Computed values

LAK on r²SCAN geometries run on low-density a-InGaZnO4 model with ρ = 4.75 g·cm⁻³, Ga atom (bonded to 4 O at 1.83 to 1.90 Å) (the lower in coupling of 2 such), defect-free, quenched sample 3 (remark: such values missed their lab check; a learned potential made the glass) finished: ⁷¹Ga quadrupole coupling C_Q (eQV_zz/h) = -17.8 MHz
HSE06 on r²SCAN geometries run on amorphous Ga2O3, Ga atom (with a share of the trapped electrons; neighbours O at 1.96, 1.98, 2.01 and 2.16 Å; nearest metal Ga at 2.49 Å; 2.76 Å from the defect) at interstitial H (charge -1; as a hydroxyl; nearest metals Ga at 2.6 Å, Ga at 2.6 Å, Ga at 2.8 Å, Ga at 2.8 Å and Ga at 2.9 Å) (remark: such values missed their lab check; a learned potential made the glass; metals trap two of the electrons, and in HSE06 such forms are almost never as stable as charge +1) finished: ⁷¹Ga quadrupole coupling C_Q (eQV_zz/h) = -12.8 MHz, electric-field-gradient (EFG) asymmetry η = 0.41